Cl on the F site in HfVF6 (Fm-3m, #225) (doped with 16.7% chlorine) was studied in DFT-r2SCAN, where its net spin moment of the cell equals 3 μB and its largest spin moment on one atom equals 2.413 μB. Ta8Ga2AlGeC4 (Imm2, #44) was studied in PET-OMAD-S (machine-learned potential), where its formation energy equals -0.57 eV per atom.